Calculated properties

When a (11-20) surface slab of TiMoC (about 8 Å thick, with Zr for the outermost Ti) is calculated with DFT-r2SCAN, the work function is 3.1 eV.
We ran DFT-HSE06 on the (11-20) surface of Ag5Cu [P-3m1] (8.5 Å film) (remark: doubtful) and found that its work function is 4.1 eV.
We ran HISS+SOC on MgScCu2Ga2 (11-20) [P-3m1] (4.2 Å film) and found that its work function is 4.2 eV.
We ran DFT-r2SCAN on a (111) surface slab of VRu3 (about 9 Å thick) and found that its work function is 4.7 eV.
When TiZnBi (1 0 0) [I4/mmm] (12.5 Å film) is calculated with DFT-PBEsol, the work function is 4.0 eV.
When a (10-10) surface slab of Mg2Co3Ga (about 8 Å thick (on the ordered crystal's own axes), with Fe for the outermost Co) is calculated with DFT-HSE06 (remark: doubtful), the work function is 3.6 eV.
When Ti2Pd2Sn (10-11) [R-3m] (3.7 Å film) is calculated with DFT-r2SCAN, the work function is 3.8 eV.
When Pt8Ag (1 0 0) [I4/mmm] (10.1 Å film) is calculated with DFT-r2SCAN, the work function is 5.6 eV.